DFT results

HSE predicts that tetragonal CdBaPF (space group P4/nmm) has a volume of 22.6 Å³ per atom.